First-principles data

Crystal & Symmetry & Case & Functional & Remark & Result \\
\hline
polar o-ZrO$_2$ with 18.8% of the cations replaced by Dy and 4.69% of the O sites left vacant as compensation & - & stress-free, one quasi-random Zr26Dy6O61 cell, single domain, axis 1 the long one and 3 along the polarization as counted from fluorite & DFT-HSE06 & not checked against measurements; the polar phase is strongly distorted; a more distorted form of the stress-free polar phase is lower & elastic constant C11 297 GPa; elastic constant C22 375 GPa; elastic constant C33 377 GPa; elastic constant C23 127 GPa; elastic constant C13 91 GPa; elastic constant C12 117 GPa \\
amorphous InGaZnO4 (cooled at 270 K/ps) & - & O atom (bonded to 1 In and 2 Ga; 3.44 Å from the defect) at an O vacancy holding one H (charge +1; as H on metal; the missing O was bonded to 1 Ga and 3 Zn; nearest metals Ga at 1.8 Å, Zn at 2.1 Å, Zn at 2.3 Å, Zn at 2.8 Å and Zn at 2.9 Å) & LAK on r²SCAN geometries & such values missed their lab check; a learned potential made the glass & quadrupole coupling C_Q of ¹⁷O 4.22 MHz \\
single Au atom adsorbed at a close-packed step of Cu(100) & - & - & transition-state theory on PBEsol with r²SCAN+rVV10's prefactor & the same calculation in r2SCAN+rVV10 missed its lab check on barriers & rate per path of descending the step by a hop (25 °C) 0.023 s⁻¹; rate per path of descending the step by a hop (100 °C) 14 s⁻¹; rate per path of descending the step by a hop (250 °C) 23000 s⁻¹; rate per path of descending the step by a hop (400 °C) 1.3e+06 s⁻¹ \\
gaseous Ru(C5Me5)(C5H7N2) (C5H7N2 has SMILES Cc1cc(C)[n-]n1) & - & from the crystal with space group P212121, 4 formula units per primitive cell & rev-vdW-DF2 & - & dipole moment 3.80 D; lowest harmonic wavenumber 10 cm-1; mean Ru-N bond length 2.170 Å; mean Ru-C bond length 2.180 Å \\
wurtzite AlN with Zn on 25% of the cation sites and W on 8.33% of the cation sites & - & stress-free, one quasi-random Al32Zn12W4N48 cell & r²SCAN+rVV10 & - & volume per cation site 22.12 Å³; c/a ratio 1.601; mean internal parameter u 0.3790 \\
Cu$_2$O(100) with 5.6 bridging OH/nm² (model of native copper oxide) & - & reaction Hf(MeCp)2Me(OMe) → Hf(MeCp)2(OMe)* + Me* (Hf(MeCp)2Me(OMe) = methoxo(methyl)bis(methylcyclopentadienyl)hafnium), 1.43 nm² cell & r²SCAN+rVV10 & - & Hf-O distance at the transition state (a bond that the reaction forms) 2.31 Å; C-Cu distance at the transition state (a bond that the reaction forms) 2.12 Å; Hf-C distance at the transition state (a bond that the reaction breaks) 2.47 Å; lower bound on the transition state's imaginary frequency 47 cm-1 \\
rutile TiO2 with 1 Y for Ti and 1 F for O in 16 formula units & - & lowest arrangement found, stress-free, space group Cm, the ideal rutile cell's axes a ≤ b & DFT (LDA) & not checked against measurements; the rutile cell can't hold a distortion that may lower it; functionals disagree on how polar it is; undoped rutile TiO2 comes out much too soft; includes local shifts around the defects & mean polar displacement of Ti along a 0.007 Å; mean polar displacement of Ti along b 0.007 Å; mean polar displacement of Ti along c 0.004 Å \\
germanium–cadmium neutral-atom pair in isolation & - & lowest electronic state found, spin-unrestricted & scalar-relativistic r²SCAN & - & net number of unpaired spins (0.3 Å apart) 2; net number of unpaired spins (0.4 Å apart) 0.00; net number of unpaired spins (0.45 Å apart) 0.00; net number of unpaired spins (0.5 Å apart) 0.00; net number of unpaired spins (0.6 Å apart) 0.00; net number of unpaired spins (0.7 Å apart) 0.00 \\
beta-Si3N4 & P63/m & Mg on Si's site next to P on Si's site, charge -1, C1 symmetry & PBEsol at r²SCAN's lattice & further local modes may be missing & bond length P-N (the shortest at the defect) 1.575 Å \\
V_Al on the Al-terminated (100) surface of CsCl-type RuAl & - & ideal cut, lowest-energy termination & PBEsol + transition-state theory with r²SCAN vibrations & the same calculation in r2SCAN missed its lab check on pure metals' adatoms; uses lower magnetic states in which it wasn't relaxed & log10 of the defect's own diffusion coefficient in cm²/s at 300 °C -14.2; log10 of the surface mass-transport diffusivity δD in cm³/s at 100 °C (stoichiometric crystal) -45.5; log10 of the surface mass-transport diffusivity δD in cm³/s at 300 °C (stoichiometric crystal) -32.5; log10 of the surface mass-transport diffusivity δD in cm³/s at 400 °C (stoichiometric crystal) -28.9 \\
gas-phase dissociative ionization e⁻ + 4-MeC6H4NH2 → C7H8N (SMILES Cc1ccc([NH])cc1) + H⁺ + 2 e⁻ & - & parent molecule: 4-methylaniline & ωB97M-V//ωB97X-D3(BJ) & - & thermochemical threshold energy at 0 K 17.28 eV \\
the gas-phase ion-pair formation e⁻ + SiHF2 → SiHF⁺ + F⁻ + e⁻ & - & - & CCSD(T)//ωB97X-D3(BJ) & not checked against measurements & thermochemical threshold energy at 0 K 11.34 eV \\
amorphous indium gallium zinc oxide with an atomic ratio of In:Ga:Zn = 2:1:3 & - & In atom (neighbours O at 2.05, 2.14, 2.20, 2.21 and 2.32 Å; nearest metal Zn at 3.02 Å; 2.32 Å from the defect) at an O vacancy (charge +1; the missing O was bonded to 1 In, 1 Ga and 1 Zn; nearest metals Ga at 2.0 Å, Zn at 2.2 Å, In at 2.3 Å, In at 2.9 Å and Zn at 3.2 Å) & HSE06 on r²SCAN geometries & not checked against measurements; a learned potential made the glass; this method's Ga and In couplings were 30 to 70% too small in two measured radicals; the isotropic part lacks core polarization; this form is never the stable one in HSE06 & isotropic ¹¹⁵In hyperfine coupling 205 MHz; principal ¹¹⁵In hyperfine value (smallest in size) 196 MHz; principal ¹¹⁵In hyperfine value (middle in size) 196 MHz; principal ¹¹⁵In hyperfine value (largest in size) 222 MHz \\
amorphous Al2O3 with 7.2 OH per nm² & - & surface O atom (bonded to H and Al, and to B of the adsorbate; 0.2 Å below the adsorbate-free surface's top heavy atom) beside intact adsorbed BF3, coverage 0.90 per nm² & HSE06 ΔSCF on r²SCAN+rVV10 geometries & its lab check passed, but had no case like this; one small patch, and a learned potential made the glass; the surface is metastable, as it has a lower form; a bond of the surface opens & core-level O 1s binding energy (from the vacuum level of the adsorbate-free surface, calibrated to one measured line) 539.03 eV; core-level O 1s binding-energy shift (relative to the substrate's own line) 3.03 eV \\
Si(100)-(2×1) passivated with one Cl per dimer atom (two per dimer) & - & etch step (*Ge)2(*GeCl)SiCl + Cl(g) → (*Ge)2SiCl2 + *GeCl• (Cl• breaking the Si-Ge dimer bond, from the Si side; Ge in place of three of the site's Si neighbours), 1.18 nm² cell & r²SCAN+rVV10 & not checked against measurements; other bonds change too; without the halogen atom's spin-orbit coupling & reaction energy (from the separated reactants to the product) -1.72 eV \\
Laves phase Bi$_2$K & - & r2SCAN structure & DFT-r2SCAN & without dispersion, so weakly bound layers or chains may lie too far apart & mean Fermi velocity 12.5 ×10⁵ m/s \\
Cu in place of one Mo atom 0.7 Å below the Mo(111) surface & - & - & rev-vdW-DF2 & this method missed its lab check on pure metals; reference state: run without spin, though it may be magnetic & segregation energy (from the like site 5.2 Å deep, negative if this site is favored) -1.02 eV \\
a-TiO$_2$ slab with 4.1 surface OH per nm² & - & tetrakis(dimethylamido)titanium adsorbed on a full inhibitor layer of bis(dimethylamino)dimethylsilane (bound by SiMe2(NMe2)2 + H* → SiC4H12N* + C2H7N; 2.0 per nm²), less one molecule per cell,, 1.46 nm² cell, gas at 10 Pa & transition-state theory on HSE06-D3(BJ)//r²SCAN+rVV10 & not checked against measurements; one patch of a glass that a learned potential made; with estimated vibrations & log10 of the equilibrium fractional coverage by the intact molecule, ignoring reactions (250 °C) -6.4 \\
the reaction SiH2* → SiH* + H* on Si-terminated tetragonal WSi2(112) & - & - & optB88-vdW//rev-vdW-DF2 & the same calculation in rev-vdW-DF2 missed its lab check; the barrier may be too low, as DFT didn't follow the whole path & activation barrier from the adsorbed reactant 0.60 eV \\
SiMeCl3 adsorbed on bare Ru(0001) & - & coverage 0.99 per nm², reacted: split into SiCH3Cl2 (on Ru) and Cl (on Ru), 1 Si-Cl bond opened & r²SCAN+rVV10 & this method missed its lab check; other products may be lower & reactive adsorption energy from the gas (negative if exothermic) -3.14 eV \\
hydroxylated m-ZrO$_2$($\bar{1}$11) slab carrying 4.5 bridging OH per nm² & - & reaction O-H* + Hf(MeCp)2Me(OMe) → O-Hf(MeCp)2Me* + MeOH (Hf(MeCp)2Me(OMe) = methoxo(methyl)bis(methylcyclopentadienyl)hafnium), 1.33 nm² cell & r²SCAN+rVV10 & - & length of the new Hf-O bond in the product 1.94 Å \\
amorphous indium gallium zinc oxide with an atomic ratio of In:Ga:Zn = 2:1:2 & - & O atom (neighbours Zn at 1.99 Å (which has 3 O), Zn at 2.00 Å (4 O), Zn at 2.01 Å (5 O), In at 2.27 Å (5 O); 2.97 Å from the defect) at an O vacancy holding one H (charge -1; as H on metal; the missing O was bonded to 1 In, 1 Ga and 1 Zn; nearest metals Ga at 1.9 Å, Zn at 1.9 Å, In at 2.2 Å, In at 3.5 Å and Ga at 3.5 Å) & DFT-r2SCAN & not checked against measurements; a learned potential made the glass; it may ionize in a larger cell; metals trap two of the electrons, and in HSE06 such forms are almost never as stable as charge +1; without the cell's charged background, about 0.2 eV higher per unit of positive charge; with the core hole its sign may differ & initial-state O 1s binding-energy shift (relative to its element's mean in the defect-free film) 0.02 eV; initial-state O 1s binding-energy shift (relative to the same atom without the defect) 0.44 eV \\
3C-SiC & F-43m & interstitial P, in the growth that favours it most, with chemical potentials relative to the elements of 0 eV for P & r²SCAN with HSE06 band edges & a lower state may be missing; not checked against measurements & formation energy with Fermi level at valence band top (charge +2) 5.82 eV; formation energy with Fermi level at valence band top (charge +1) 7.16 eV; formation energy with Fermi level at valence band top (charge 0) 9.02 eV; formation energy with Fermi level at valence band top (charge -1) 11.44 eV; formation energy with Fermi level in mid gap 8.04 eV \\
AlH(CH$_3$)* → AlH* + CH$_3$* on Al/Rh-terminated RhAl(110) & - & - & harmonic transition-state theory on r²SCAN+rVV10//rev-vdW-DF2 & the same calculation in rev-vdW-DF2 missed its lab check on barriers; a bond is so stretched that an adsorbate may be little more than its pieces; the barrier may be far too high, as the path may not begin at the reactant's lowest pose & log10 of the forward rate constant in s⁻¹ (200 °C) -3.3; log10 of the forward rate constant in s⁻¹ (300 °C) -0.6; log10 of the forward rate constant in s⁻¹ (400 °C) 1.3 \\
gaseous CH3C(CH2)OH & - & 10 Pa in 100 Pa of N2 & unimolecular rate theory on PBE0-D3(BJ) & the same calculation in ωB97M-V missed its lab check on main-group rates; faster routes may be missing & log10 of an upper bound on the total one-step unimolecular decomposition rate in s⁻¹ (100 °C) -30.3; log10 of an upper bound on the total one-step unimolecular decomposition rate in s⁻¹ (200 °C) -20.3; log10 of an upper bound on the total one-step unimolecular decomposition rate in s⁻¹ (300 °C) -13.8; log10 of an upper bound on the total one-step unimolecular decomposition rate in s⁻¹ (400 °C) -9.2; temperature at which an upper bound on the total one-step unimolecular decomposition rate reaches 0.01 s⁻¹ 655 °C \\
LaP$_2$Ru$_2$ & I4/mmm & r2SCAN structure & PBEsol + Boltzmann transport with a constant mean free path & not checked against measurements & transverse orbital magnetoresistance Δρ/ρ (averaged over three axes, with field times mean free path at 100 T nm) 0.44 %; transverse orbital magnetoresistance Δρ/ρ (averaged over three axes, with field times mean free path at 1000 T nm) 17 %; longitudinal orbital magnetoresistance Δρ/ρ (averaged over three axes, with field times mean free path at 100 T nm) 0.20 %; longitudinal orbital magnetoresistance Δρ/ρ (averaged over three axes, with field times mean free path at 1000 T nm) 8.9 % \\
gaseous Ge(NCO)4 & - & name: tetrakis(isocyanato)germane & r²SCAN-D4//ωB97X-D3(BJ) & not checked against measurements & vertical ionization energy 10.44 eV; adiabatic ionization energy 10.44 eV; adiabatic electron affinity 1.84 eV; anion vertical detachment energy 3.73 eV \\
YZnGa & P63/mmc & r2SCAN structure & DFT-r2SCAN & - & mean Fermi velocity 6.14 ×10⁵ m/s \\
wet-chemical oxidation of the silicon–germanium bond in SiH$_2$(GeH$_3$)–GeH$_3$ (SiGe cluster model) by aqueous peracetic acid & - & 3 further explicit waters, etchant at 1 mol/L, one-step oxidation & ωB97M-V/C-PCM//B3LYP-D4 & this method missed its lab check; ωB97M-V's barriers for Ge and SiGe are far above those from measured etch rates & Gibbs energy barrier at 25 °C (largest rise from the reactants or any minimum reached first) 136.0 kJ/mol; log10 of the Eyring rate per bond in s⁻¹ (25 °C, 1 mol/L of etchant) -11.0 \\
aqueous equilibrium [Ni(H2O)6]²⁺ + C10H12N2O8⁴⁻ ⇌ [Ni(C10H12N2O8)(H2O)]²⁻ + 5 H2O & - & ligand, in any protonation state: ethylenediaminetetraacetate & LC-ωPBE-D3(BJ)/SMD//B3LYP-D4 with no outer waters & the same calculation in ωB97M-V/SMD missed its lab check; the method's mean absolute error on like measurements is 8.8 log units; a species may have a lower form & log10 of the binding constant at 25 °C 49.3 \\
amorphous In-Zn oxide (In:Zn = 1:1) & - & O atom (neighbours Zn at 2.06 Å (which has 4 O), Zn at 2.15 Å (5 O), In at 2.18 Å (6 O), In at 2.28 Å (5 O); 2.84 Å from the defect) at an O vacancy (charge +1; the missing O was bonded to 2 In and 1 Zn; nearest metals In at 1.9 Å, In at 2.0 Å, Zn at 2.1 Å, Zn at 3.4 Å and Zn at 3.4 Å) & LAK on r²SCAN geometries & not checked against measurements; a learned potential made the glass; it may ionize in a larger cell; this form is never the stable one in HSE06 & isotropic ¹⁷O hyperfine coupling -77.0 MHz; principal ¹⁷O hyperfine value (smallest in size) -64.0 MHz; principal ¹⁷O hyperfine value (middle in size) -65.0 MHz; principal ¹⁷O hyperfine value (largest in size) -101 MHz \\
C & Fd-3m & recoiling C atom, bonded to 4 C, 184-atom cell at 0 K, kicked along [-1 -0.48 0.9], 16° from pointing at a bonded neighbour, on a line that passes 0.4 Å from the C atom 1.5 Å ahead & r²SCAN molecular dynamics & not checked against measurements; from the kinematics of one head-on collision with a free atom & minimum Xe ion energy to give the threshold recoil (for any lasting damage) 175 eV; minimum electron energy to give the threshold recoil (for any lasting damage) 239 keV \\